First-principles data

crystal  space group  system  theory  nearest S–Ru separation [Å]  offset Δr(S) from the lattice site [Å]
Ru  No. 194  Ti-S complex formed by replacing two Ru atoms with one Ti and one S, separated by 2.62 Å in a supercell with 96 lattice sites, nominal site-to-site distance 2.65 Å, 1 host atom adjacent to both  r2SCAN  2.35  0.51